We ran transition-state theory on ωB97M(2)//PBE0-D3(BJ) on the gas-phase reaction SiMe3(NMe2) + H2O → SiMe2(NMe2)(OH) + CH4 (remark: not checked against measurements; the barrier from the reactants' complex may be much higher) and found that its log10 k_eff (s⁻¹) per molecule at 100 Pa co-reactant pressure and 200 °C is -19.6, its log10 k_eff (s⁻¹) per molecule at 100 Pa co-reactant pressure and 300 °C is -15.9 and its log10 k_eff (s⁻¹) per molecule at 100 Pa co-reactant pressure and 400 °C is -13.2.

We ran transition-state theory on ωB97M-V on the gas-phase reaction Mo(NtBu)2(Me-amd)2 + NH3 → Mo(NtBu)2(NH2)(Me-amd) + HMe-amd (Me-amd: N,N'-dimethylacetamidinato) (remark: not checked against measurements; the saddle lies below the separated products; the barrier from the reactants' complex may be much higher) and found that its log10 k_eff (s⁻¹) per molecule at 100 Pa co-reactant pressure and 200 °C is -2.3, its log10 k_eff (s⁻¹) per molecule at 100 Pa co-reactant pressure and 300 °C is -1.7 and its log10 k_eff (s⁻¹) per molecule at 100 Pa co-reactant pressure and 400 °C is -1.2.

We ran transition-state theory on ωB97M-V//PBE0-D3(BJ) on the gas-phase reaction SiH2(NEt2)2 + HF → SiH2F(NEt2) + HNEt2 (remark: not checked against measurements; the barrier from the reactants' complex may be much higher) and found that its log10 k_eff (s⁻¹) per molecule at 100 Pa co-reactant pressure and 200 °C is 1.2, its log10 k_eff (s⁻¹) per molecule at 100 Pa co-reactant pressure and 300 °C is 1.3 and its log10 k_eff (s⁻¹) per molecule at 100 Pa co-reactant pressure and 400 °C is 1.4.

We ran transition-state theory on r2SCAN-D4//PBE0-D3(BJ) on the gas-phase reaction BEt3 + H2S → BEt2(SH) + C2H6 (remark: not checked against measurements; the barrier from the reactants' complex may be much higher) and found that its log10 k_eff (s⁻¹) per molecule at 100 Pa co-reactant pressure and 200 °C is -5.3, its log10 k_eff (s⁻¹) per molecule at 100 Pa co-reactant pressure and 300 °C is -4.0 and its log10 k_eff (s⁻¹) per molecule at 100 Pa co-reactant pressure and 400 °C is -3.0.

We ran transition-state theory on PBE0-D3(BJ) on the gas-phase reaction HfCp2Cl2 + HF → HfCpFCl2 + CpH (remark: not checked against measurements; the barrier from the reactants' complex may be much higher) and found that its log10 k_eff (s⁻¹) per molecule at 100 Pa co-reactant pressure and 200 °C is -6.6, its log10 k_eff (s⁻¹) per molecule at 100 Pa co-reactant pressure and 300 °C is -5.1 and its log10 k_eff (s⁻¹) per molecule at 100 Pa co-reactant pressure and 400 °C is -3.9.

We ran transition-state theory on PBE0-D3(BJ) on the gas-phase reaction Al(NEtMe)3 + NH3 → Al(NH2)(NEtMe)2 + HNEtMe (remark: not checked against measurements; the saddle lies below the separated products; the reactants first form a complex; the barrier from the reactants' complex may be much higher) and found that its log10 k_eff (s⁻¹) per molecule at 100 Pa co-reactant pressure and 200 °C is 6.4, its log10 k_eff (s⁻¹) per molecule at 100 Pa co-reactant pressure and 300 °C is 5.6 and its log10 k_eff (s⁻¹) per molecule at 100 Pa co-reactant pressure and 400 °C is 5.1.

We ran transition-state theory on r2SCAN-D4//PBE0-D3(BJ) on the gas-phase reaction Ir(acac)3 + H2 → IrH(acac)2 + Hacac (acac: acetylacetonato) (remark: not checked against measurements; oxidative addition wasn't searched) and found that its log10 k_eff (s⁻¹) per molecule at 100 Pa co-reactant pressure and 200 °C is -13.9, its log10 k_eff (s⁻¹) per molecule at 100 Pa co-reactant pressure and 300 °C is -10.5 and its log10 k_eff (s⁻¹) per molecule at 100 Pa co-reactant pressure and 400 °C is -8.1.

When the gas-phase reaction Nb(NEt2)5 + NH3 → Nb(NH2)(NEt2)4 + HNEt2 is calculated with transition-state theory on PBE0-D3(BJ) (remark: not checked against measurements; the barrier from the reactants' complex may be much higher), the log10 k_eff (s⁻¹) per molecule at 100 Pa co-reactant pressure and 200 °C is -3.5, the log10 k_eff (s⁻¹) per molecule at 100 Pa co-reactant pressure and 300 °C is -2.5 and the log10 k_eff (s⁻¹) per molecule at 100 Pa co-reactant pressure and 400 °C is -1.8.

When the gas-phase reaction VBr4 + H2O → VBr3(OH) + HBr is calculated with transition-state theory on CCSD(T)//PBE0-D3(BJ) (remark: not checked against measurements; the barrier from the reactants' complex may be much higher), the log10 k_eff (s⁻¹) per molecule at 100 Pa co-reactant pressure and 200 °C is -2.4, the log10 k_eff (s⁻¹) per molecule at 100 Pa co-reactant pressure and 300 °C is -1.4 and the log10 k_eff (s⁻¹) per molecule at 100 Pa co-reactant pressure and 400 °C is -0.7.

We ran transition-state theory on ωB97M(2)//PBE0-D3(BJ) on the gas-phase reaction Sc(MeCp)3 + H2O → Sc(MeCp)2(OH) + MeCpH (remark: not checked against measurements; the reactants first form a complex; the barrier from the reactants' complex may be much higher) and found that its log10 k_eff (s⁻¹) per molecule at 100 Pa co-reactant pressure and 200 °C is 3.9, its log10 k_eff (s⁻¹) per molecule at 100 Pa co-reactant pressure and 300 °C is 3.6 and its log10 k_eff (s⁻¹) per molecule at 100 Pa co-reactant pressure and 400 °C is 3.5.

We ran transition-state theory on ωB97M-V on the gas-phase reaction IrCp(cod) + NH3 → Ir(NH2)(cod) + CpH (cod: 1,5-cyclooctadiene) (remark: not checked against measurements; the saddle lies below the separated products; a species has a lower, rearranged form; the barrier from the reactants' complex may be much higher) and found that its log10 k_eff (s⁻¹) per molecule at 100 Pa co-reactant pressure and 200 °C is -16.8, its log10 k_eff (s⁻¹) per molecule at 100 Pa co-reactant pressure and 300 °C is -12.4 and its log10 k_eff (s⁻¹) per molecule at 100 Pa co-reactant pressure and 400 °C is -10.2.

When the gas-phase reaction Hf(OiPr)4 + HF → HfF(OiPr)3 + iPrOH is calculated with transition-state theory on r2SCAN-D4//PBE0-D3(BJ) (remark: not checked against measurements; the saddle lies below the separated products; the reactants first form a complex; the barrier from the reactants' complex may be much higher), the log10 k_eff (s⁻¹) per molecule at 100 Pa co-reactant pressure and 200 °C is 6.9, the log10 k_eff (s⁻¹) per molecule at 100 Pa co-reactant pressure and 300 °C is 5.9 and the log10 k_eff (s⁻¹) per molecule at 100 Pa co-reactant pressure and 400 °C is 5.2.